Simulation summary

| Formula | Symmetry | Case | Theory | Remark | Surface formation energy [J/m²] |
|---|---|---|---|---|---|
| (110)-oriented γ-TiAl surface | - | t_film = 8.0 Å | GGA-PBE | - | 1.65 |
| (010)-oriented InGa2Al2As5 surface | Imm2 | t_film = 8.1 Å | RPBE | doubtful: it includes the strain energy of another functional's geometry | 0.49 |
| Cu2ZrWO6 | R-3 | (11-20) surface, 5.2 Å film | GGA-PBEsol | - | 0.59 |
| (100)-oriented Ga2AlAs2Sb surface | Imm2 | t_film = 8.4 Å | GGA-PBEsol | doubtful: it includes the strain energy of another functional's geometry | 0.65 |